formula & case & functional & remark & result \\
\hline
reaction Sc(acac)3* → Sc(CH3C(O)CHC(CH2)O)(acac)2* + H* on Sc/Si-terminated ScSi(010) (axes c < a < b) & acac: acetylacetonate & harmonic transition-state theory on r2SCAN+rVV10//rev-vdW-DF2 & the same calculation in rev-vdW-DF2 missed its lab check on barriers & log10(k$_1$/s⁻¹), forward step, T = 200 °C 6.8; log10(k$_1$/s⁻¹), forward step, T = 300 °C 8.0; log10(k$_1$/s⁻¹), forward step, T = 400 °C 8.8; log10 of the reverse rate constant in s⁻¹ at 300 °C, per site at unit coverages 2.9; log10 of the probability of reaction per surface impingement from the gas at 300 °C 0.0 \\
H$_2$O* → OH* + H* on ethylbenzene-precovered Ru(10-15) (1.8 molecules/nm²) & 1.69 nm² cell, PhEt: ethylbenzene & harmonic transition-state theory on optB88-vdW//rev-vdW-DF2 & the same calculation in rev-vdW-DF2 missed its lab check on clean surfaces' barriers & log10(k$_1$/s⁻¹), forward step, T = 200 °C 7.4; log10(k$_1$/s⁻¹), forward step, T = 300 °C 8.4; log10(k$_1$/s⁻¹), forward step, T = 400 °C 9.0; log10 of the reverse rate constant in s⁻¹ at 300 °C, per site at unit coverages 0.2 \\
reaction Rh(hfac)(CO)2* + O* → Rh(CO)2* + CF3C(O)2CHC(CF3)O* on Rh(111) precovered with 7.6 O per nm² & 1.57 nm² cell, hfac: hexafluoroacetylacetonate & harmonic transition-state theory on RPBE//rev-vdW-DF2 & the layer rearranges into a higher form than its reference, and a lower one may exist; the layer has a lower arrangement that the search missed; the search may have missed a lower arrangement of the layer; the barrier may be too low, as DFT didn't follow the whole path; DFT didn't follow the whole path; may be too fast, as any rise to the separated fragments isn't counted & log10 k$_{fwd}$ (s⁻¹ per site, unit coverages) at 200 °C -18.9; log10 k$_{fwd}$ (s⁻¹ per site, unit coverages) at 300 °C -13.5; log10 k$_{fwd}$ (s⁻¹ per site, unit coverages) at 400 °C -9.8 \\
the reaction Ni(CH2CHCH2)2* → Ni(CH2CHCH2)(CH2CCH2)* + H* on Ni-terminated δ-Ni2Si(100) (axes b < a < c) & - & harmonic transition-state theory on rev-vdW-DF2 & this method missed its lab check on barriers & log10(k$_1$/s⁻¹), forward step, T = 200 °C 3.8; log10(k$_1$/s⁻¹), forward step, T = 300 °C 5.4; log10(k$_1$/s⁻¹), forward step, T = 400 °C 6.5 \\
reaction Ti(N(CH3)2)2Cl2* → Ti(N(CH3)2)2Cl* + Cl* on Al-terminated γ-TiAl(110) precovered with 7.3 Cl per nm² & lateral cell area: 1.37 nm² & harmonic transition-state theory on optB88-vdW//rev-vdW-DF2 & the same calculation in rev-vdW-DF2 missed its lab check on clean surfaces' barriers; the surface itself rearranges; the layer rearranges into a lower form than its reference; the layer has a lower arrangement that the search missed; the saddle has no imaginary mode on a rigid slab; counts from the reactant's rearranged layer; the top may be too high, as its layer is in a higher form than the reactant's; the search may have missed a lower arrangement of the layer; may include a further rebuilding of the surface; the layer is metastable; may be too fast, as any rise to the separated fragments isn't counted & log10(k$_1$/s⁻¹), forward step, T = 200 °C -0.3; log10(k$_1$/s⁻¹), forward step, T = 300 °C 1.0; log10(k$_1$/s⁻¹), forward step, T = 400 °C 2.0 \\
reaction ZrCp2* + H* → Zr(Cp)* + CpH* on Al-terminated D023-ZrAl3(110) & - & harmonic transition-state theory on RPBE//rev-vdW-DF2 & the path may rise further; only an estimate, as no saddle converged & log10 k$_{fwd}$ (s⁻¹ per site, unit coverages) at 200 °C 1.9; log10 k$_{fwd}$ (s⁻¹ per site, unit coverages) at 300 °C 3.8; log10 k$_{fwd}$ (s⁻¹ per site, unit coverages) at 400 °C 5.1; log10 of the reverse rate constant in s⁻¹ at 300 °C, per site at unit coverages -0.2 \\
OH* → H* + O* bond scission on Si-terminated Mo$_3$Si (110) pre-covered with 17.7 O nm⁻² & lateral cell area: 1.35 nm² & harmonic transition-state theory on optB88-vdW//rev-vdW-DF2 & the same calculation in rev-vdW-DF2 missed its lab check on clean surfaces' barriers; the surface itself rearranges; the layer rearranges into a lower form than its reference; the layer has a lower arrangement that the search missed; the barrier may be too high, as the path starts above the reactants' lowest state; counts from the reactant's rearranged layer; the top may be too high, as its layer is in a higher form than the reactant's; may include a further rebuilding of the surface; may be too fast, as any rise to the separated fragments isn't counted & log10(k$_1$/s⁻¹), forward step, T = 200 °C -16.1; log10(k$_1$/s⁻¹), forward step, T = 300 °C -11.1; log10(k$_1$/s⁻¹), forward step, T = 400 °C -7.6 \\
elementary reaction cyclo[CH(SiH$_2$)CHCHCHCH]_ads → cyclo[CH(SiH)CHCHCHCH]_ads + H_ads over Si/Ti-terminated C54-type TiSi$_2$(131) (axis setting a < b < c) & - & harmonic transition-state theory on r2SCAN+rVV10//rev-vdW-DF2 & the same calculation in rev-vdW-DF2 missed its lab check on barriers; an adsorbate has partly split & log10(k$_1$/s⁻¹), forward step, T = 200 °C 8.2; log10(k$_1$/s⁻¹), forward step, T = 300 °C 9.1; log10(k$_1$/s⁻¹), forward step, T = 400 °C 9.7 \\
reaction Pt(CH3)3(Cp)* → Pt(CH2)(CH3)2(Cp)* + H* on Si-terminated PtSi(011) (axes b < a < c) precovered with 3.8 CH3 per nm² & lateral cell area: 1.58 nm² & harmonic transition-state theory on r2SCAN+rVV10//rev-vdW-DF2 & the same calculation in rev-vdW-DF2 missed its lab check on clean surfaces' barriers; may be too fast, as any rise to the separated fragments isn't counted & log10(k$_1$/s⁻¹), forward step, T = 200 °C -8.7; log10(k$_1$/s⁻¹), forward step, T = 300 °C -4.7; log10(k$_1$/s⁻¹), forward step, T = 400 °C -1.9; log10 of the unblocked reaction probability per gas-surface encounter at 300 °C (no blocking by the layer) -8.0 \\
BHF* → BF* + H* on Ir(100) & - & harmonic transition-state theory on rev-vdW-DF2 & this method missed its lab check on barriers; the saddle is mainly another motion than the bond's breaking & log10(k$_1$/s⁻¹), forward step, T = 200 °C 12.2; log10(k$_1$/s⁻¹), forward step, T = 300 °C 12.2; log10(k$_1$/s⁻¹), forward step, T = 400 °C 12.2; log10 of the reverse rate constant in s⁻¹ at 300 °C, per site at unit coverages -2.3 \\
reaction Ni(CH3CH(CH2)CH3)(tmeda)Cl* → Ni(tmeda)Cl* + CH3CH(CH2)CH3* on Al-terminated NiAl(100) & tmeda: tetramethylethylenediamine & harmonic transition-state theory on RPBE//rev-vdW-DF2 & no saddle, as the path falls straight to the products; further bonds break past the saddle & log10(k$_1$/s⁻¹), forward step, T = 200 °C 10.1; log10(k$_1$/s⁻¹), forward step, T = 300 °C 10.5; log10(k$_1$/s⁻¹), forward step, T = 400 °C 10.7; log10 of the reverse rate constant in s⁻¹ at 300 °C, per site at unit coverages -17.7 \\
elementary step cyclo[C(CH$_3$)(NCH$_3$)N(CH$_3$)SiH]* → cyclo[C(CH$_3$)(NCH$_3$)N(CH$_3$)Si]* + H* on the Ni(111) surface & - & harmonic transition-state theory on rev-vdW-DF2 & this method missed its lab check on barriers; no saddle was found on the path & log10(k$_1$/s⁻¹), forward step, T = 200 °C 12.9; log10(k$_1$/s⁻¹), forward step, T = 300 °C 13.0; log10(k$_1$/s⁻¹), forward step, T = 400 °C 13.1 \\